BaIr [P63/mmc], (11-20) surface, 5.3 Å film
functional: WC
theoretical energy band gap: 0.0 eV

NiSn6Bi [C2/m], (110) surface, 10.3 Å film
functional: r²SCAN+rVV10
theoretical energy band gap: 0.0 eV

AcZn2VN4 [I-42m], (100) surface, 8.0 Å film
functional: BEEF-vdW
theoretical energy band gap: 0.6 eV

Fr2NbSeBr5 [I4mm], (100) surface, 3.8 Å film
functional: DFT-PBEsol
theoretical energy band gap: 1.5 eV

InGaWO6 [P-421m], (100) surface, 4.7 Å film
functional: HISS+SOC
theoretical energy band gap: 4.6 eV

LaSb, thin (110)-oriented layer, about 15 Å thick, with Y for the outermost La
functional: DFT-HSE06
theoretical energy band gap: 0.0 eV

thortveitite (Sc2Si2O7) [C2/m]
functional: TASK
theoretical energy band gap: 5.7 eV

Sc2PtSn, thin (110)-oriented layer, about 9 Å thick (on the ordered crystal's own axes), with Hf for the outermost Sc
functional: WC
theoretical energy band gap: 0.0 eV

CsThS2F [P21/m], (100) surface, 7.9 Å film
functional: DFT-HSE06
theoretical energy band gap: 4.0 eV

Zr4N4AtI3 [Fmm2]
functional: r²SCAN+D3(BJ)
theoretical energy band gap: 1.5 eV

Sc2TiRu3Si3 [Amm2]
functional: DFT-r2SCAN
theoretical energy band gap: 0.0 eV

ScGaO3 [P63/mmc]
functional: DFT-HSE06
theoretical energy band gap: 3.8 eV